First-principles data

r2SCAN+D3(BJ) predicts that ordered Sn0.5Ge0.5SeS (space group P2/m) (remark: doubtful: it includes the strain energy of another functional's geometry) has an enthalpy of mixing ΔH_mix from the P2/m end members SnGeSe4 and SnGeS4 of -2.192 meV/atom.